Computed values

With r²SCAN, we obtain for orthorhombic Ag4InSr2Zn3 (C222) an a of 6.321 Å, a b-axis lattice constant of 6.370 Å and a length of lattice vector c of 11.20 Å.

Calculations on hexagonal AlC2SiTi4 (P-6m2) with r²SCAN yield an a of 3.051 Å, a length of lattice vector c of 13.25 Å, a crystallographic density D_x of 4.205 g cm⁻³, an average nearest-neighbor distance of 2.275 Å and a minimum nearest-neighbour distance of 2.099 Å.

Calculations on a thin (010)-oriented layer of AlCa2Si (~11 Å thick, indexed on the ordered crystal's axes) with PBEsol yield an a of 4.098 Å, a b-axis lattice constant of 11.11 Å, an average nearest-neighbor distance of 2.784 Å and a thickness d from the bottommost to the topmost atom of 9.080 Å.

Calculations on a sheet of SnTeS4 with r²SCAN yield an a of 3.736 Å, a b-axis lattice constant of 6.504 Å and a thickness d from the bottommost to the topmost atom of 3.034 Å.

Calculations on the point defect Pd_Ru in hexagonal PtRu3 (P6_3/mmc) (1 of 18 replaced) with r²SCAN yield an a of 5.452 Å, a length of lattice vector c of 4.341 Å, an average distance from the dopant site to its 12 nearest neighbors of 2.728 Å and a relative change in mean atomic volume of 0.457 %.

Calculations on cubic Ba2IrNbO6 (Fm-3m) with r²SCAN yield an a of 8.124 Å.

Calculations on Mn substituting for Ir in La2IrPd (Fm-3m) (1 in 8) with r²SCAN yield an a of 7.270 Å, an average distance from the dopant site to its 8 nearest neighbors of 3.275 Å and a relative change in mean atomic volume of 1.360 %.

Calculations on the point defect Ag_Au (6-fold site) in orthorhombic Au5Ba2Pt5 (Pmmm) (1 of 10 replaced) with r²SCAN yield an a of 4.486 Å, a b-axis lattice constant of 5.615 Å, a length of lattice vector c of 9.814 Å, an average distance from the dopant site to its 6 nearest neighbors of 2.775 Å and a relative change in mean atomic volume of -0.046 %.